compound & symmetry & functional & result \\
\hline
sodium thulium yttrium oxide (Na$_{3}$Tm$_{2}$YO$_{6}$) & No. 12 & DFT (r2SCAN) & occupation n_5d per Tm atom 1.3; Tm 5d-band center vs. VBM (occupied states) -1.79 eV; occupation n_4d per Y atom 1.3; Y 4d-band center vs. VBM (occupied states) -1.76 eV; occupation n_2p per O atom 5.0; O 2p-band center vs. VBM (occupied states) -1.18 eV \\
Pt-Au-Zn compound PtAuZn$_{2}$ & No. 65 & DFT (r2SCAN) & occupation n_5d per Pt atom 9.3; normalized first moment of the occupied Pt 5d projected density of states about E$_{F}$ -3.62 eV; occupation n_5d per Au atom 9.7; normalized first moment of the occupied Au 5d projected density of states about E$_{F}$ -5.49 eV; occupation n_3d per Zn atom 10; normalized first moment of the occupied Zn 3d projected density of states about E$_{F}$ -7.86 eV \\
SrLa2Au & P4mm & DFT (r2SCAN) & occupation n_5d per La atom 2.3; normalized first moment of the occupied La 5d projected density of states about E$_{F}$ -1.08 eV; occupation n_4f per La atom 0.1; normalized first moment of the occupied La 4f projected density of states about E$_{F}$ -1.09 eV; occupation n_5d per Au atom 9.7; normalized first moment of the occupied Au 5d projected density of states about E$_{F}$ -4.75 eV \\
Hg2TeS & I-42d & r2SCAN+rVV10 & occupation n_5d per Hg atom 10; normalized first moment of the occupied Hg 5d projected density of states about E$_{F}$ -6.86 eV; occupation n_5s per Te atom 1.9; normalized first moment of the occupied Te 5s projected density of states about E$_{F}$ -11.19 eV; occupation n_5p per Te atom 4.8; normalized first moment of the occupied Te 5p projected density of states about E$_{F}$ -2.29 eV \\
lithium lead protactinium sulfide (Li$_{2}$Pb$_{3}$PaS$_{6}$) & No. 12 & DFT (r2SCAN) & occupation n_3p per S atom 4.7; S 3p-band center vs. VBM (occupied states) -3.58 eV \\
La-Pd compound LaPd$_{7}$ & No. 225 & DFT (r2SCAN) & occupation n_5d per La atom 2.2; normalized first moment of the occupied La 5d projected density of states about E$_{F}$ -3.20 eV; occupation n_4f per La atom 0.3; normalized first moment of the occupied La 4f projected density of states about E$_{F}$ -2.26 eV; occupation n_4d per Pd atom 9.3; normalized first moment of the occupied Pd 4d projected density of states about E$_{F}$ -2.33 eV \\
La-Ir-Ag compound La$_{2}$IrAg & No. 11 & DFT (r2SCAN) & occupation n_4d per Ag atom 9.8; normalized first moment of the occupied Ag 4d projected density of states about E$_{F}$ -5.28 eV \\
ZnScGaO4 & Imma & DFT (r2SCAN) & occupation n_4p per Ga atom 0.7; Ga 4p-band center vs. VBM (occupied states) -3.35 eV; occupation n_2p per O atom 5.1; O 2p-band center vs. VBM (occupied states) -2.09 eV \\
La-Zn-Ga compound La$_{6}$ZnGa$_{3}$ & No. 11 & DFT (r2SCAN) & occupation n_5d per La atom 2.3; normalized first moment of the occupied La 5d projected density of states about E$_{F}$ -1.50 eV; occupation n_4f per La atom 0.2; normalized first moment of the occupied La 4f projected density of states about E$_{F}$ -0.92 eV; occupation n_3d per Zn atom 9.9; normalized first moment of the occupied Zn 3d projected density of states about E$_{F}$ -7.11 eV \\
copper nickel cobalt oxide (CuNiCoO$_{4}$) & No. 12 & r2SCAN+U & occupation n_3d per Cu atom 9.2; normalized first moment of the occupied Cu 3d projected density of states about E$_{F}$ -3.62 eV; occupation n_3d per Ni atom 8.1; normalized first moment of the occupied Ni 3d projected density of states about E$_{F}$ -3.69 eV; occupation n_3d per Co atom 7.1; normalized first moment of the occupied Co 3d projected density of states about E$_{F}$ -2.67 eV \\
Mg12In5Ga2 & C2/m & DFT (r2SCAN) & occupation n_5s per In atom 1.5; normalized first moment of the occupied In 5s projected density of states about E$_{F}$ -5.43 eV; occupation n_5p per In atom 3.0; normalized first moment of the occupied In 5p projected density of states about E$_{F}$ -2.78 eV; occupation n_4s per Ga atom 1.7; normalized first moment of the occupied Ga 4s projected density of states about E$_{F}$ -6.17 eV \\
thallium manganese scandium telluride (Tl$_{3}$Mn$_{2}$ScTe$_{6}$) & No. 12 & r2SCAN+rVV10 & occupation n_6s per Tl atom 1.8; normalized first moment of the occupied Tl 6s projected density of states about E$_{F}$ -5.09 eV; occupation n_6p per Tl atom 1.2; occupation n_3d per Mn atom 5.4; normalized first moment of the occupied Mn 3d projected density of states about E$_{F}$ -3.41 eV; occupation n_3d per Sc atom 1.7 \\
Hf-Rh-Ir compound HfRhIr$_{2}$ & No. 123 & DFT (r2SCAN) & occupation n_5d per Hf atom 3.0; normalized first moment of the occupied Hf 5d projected density of states about E$_{F}$ -3.15 eV; occupation n_4d per Rh atom 8.2; normalized first moment of the occupied Rh 4d projected density of states about E$_{F}$ -2.74 eV; occupation n_5d per Ir atom 7.9; normalized first moment of the occupied Ir 5d projected density of states about E$_{F}$ -2.96 eV \\
CsCuPaSe3 & Cmcm & r2SCAN+rVV10 & occupation n_5p per Cs atom 6.0; Cs 5p-band center vs. VBM (occupied states) -9.38 eV; occupation n_3d per Cu atom 9.7; Cu 3d-band center vs. VBM (occupied states) -2.74 eV; occupation n_6d per Pa atom 2.5; occupation n_5f per Pa atom 1.9 \\
Pd-Pt-Bi compound Pd$_{8}$PtBi$_{2}$ & No. 71 & DFT (r2SCAN) & occupation n_4d per Pd atom 9.3; normalized first moment of the occupied Pd 4d projected density of states about E$_{F}$ -2.64 eV; occupation n_5d per Pt atom 9.1; normalized first moment of the occupied Pt 5d projected density of states about E$_{F}$ -2.63 eV; occupation n_6s per Bi atom 1.7; normalized first moment of the occupied Bi 6s projected density of states about E$_{F}$ -11.43 eV \\
Ca-La-Au compound CaLa$_{2}$Au & No. 63 & DFT (r2SCAN) & occupation n_5d per La atom 2.6; normalized first moment of the occupied La 5d projected density of states about E$_{F}$ -1.25 eV; occupation n_4f per La atom 0.1; normalized first moment of the occupied La 4f projected density of states about E$_{F}$ -1.54 eV; occupation n_5d per Au atom 9.5; normalized first moment of the occupied Au 5d projected density of states about E$_{F}$ -5.04 eV \\